methylated amorphous SiO2 (a model of SiOCH), with 2.8 Si-CH3 and 1.4 OH per nm², full inhibitor layer of butyltrihydroxysilane (bound by Si(nBu)(OH)3 → SiC4H11O3* + H*, opening a bond of the surface), 1.45 nm² cell, 2.8 molecules per nm² by ωB97M-V//r2SCAN+rVV10 (remark: r2SCAN+rVV10 missed its lab check on layers' densities and losses; one patch of a glass that a learned potential made; the slab may have a lower form) → average reaction energy per molecule -1.65 eV, reaction energy for re-adsorption of the most weakly bound molecule -1.66 eV
bare Ru(0001), full inhibitor layer of isopropanol (bound by iPrOH → C3H7O* + ½ H2), 1.57 nm² cell, 3.8 molecules per nm² by optB88-vdW//r2SCAN+rVV10 (remark: r2SCAN+rVV10 missed its lab check on layers' densities and losses) → average reaction energy per molecule -1.06 eV, reaction energy for re-adsorption of the most weakly bound molecule -0.88 eV